DFT results

[r²SCAN] TiMnFeSn [F-43m, #216]: real part of the dielectric function at 633 nm = 3.8, Im(ε) at 633 nm = 26
[r²SCAN] NaRhUS3 [Cmcm]: modulus of the Rh atomic spin moment with SO coupling = 0.20 μB, modulus of the U atomic spin moment with SO coupling = 1.19 μB
[r²SCAN] EuSbO4 [P21/c, #14]: magnetic moment on the europium atom = 5.95 μB
[r²SCAN] Nb8Co [I4/mmm, #139]: NN Nb–Co separation = 2.76 Å, NN Nb–Nb separation = 2.80 Å
[r2SCAN+rVV10 shifted to the HSE06 gap] Rb2CaThS4 [P2/m, #10]: 589 nm refractive index for polarization 35° off the c-axis = 2.12, index of refraction along b at a wavelength of 589 nm = 2.21, refractive index at 589 nm in a direction 18° from the a axis = 2.23
[r²SCAN] Sc3GeTe2 [Fddd, #70]: occupation n_5s per Te atom = 1.7, band center ε_5s − EF of occupied Te states = -12.47 eV, occupation n_5p per Te atom = 4.7, band center ε_5p − EF of occupied Te states = -4.11 eV
[r²SCAN] FeNi5 [Cmmm]: NN Fe–Ni separation = 2.46 Å, NN Ni–Ni separation = 2.46 Å
[r²SCAN] YHfN2 [R-3m, #166]: occupation n_4d per Y atom = 1.7, band center ε_4d − EF of occupied Y states = -3.99 eV, occupation n_5d per Hf atom = 2.2, band center ε_5d − EF of occupied Hf states = -4.60 eV, occupation n_2p per N atom = 4.1, band center ε_2p − EF of occupied N states = -4.74 eV